First-principles data

Q: What does r²SCAN+rVV10 give for a Si atom (bonded to 3 C and Cl) of intact adsorbed SiMe3Cl on bare C54-TiSi2(001) (coverage 0.64 per nm²) (remark: the thin slab distorts; the surface is metastable, as it has a lower form; at best metastable, as a reacted form is lower)?
A: The shortest bond length Si-C is 1.85 Å, the longest bond length Si-C is 1.87 Å, the bond length Si-Cl is 2.14 Å and the height above the adsorbate-free surface's top heavy atom is 3.7 Å.